Within r2SCAN meta-GGA, VCoBe2 [I4/mmm] (no spin) is found to have a V/N of 9.6 A^3/atom.
orthorhombic Hg1 O2 Tl2 [Pnnm] was studied in r2SCAN+rVV10, where its V/N equals 21.3 A^3/atom.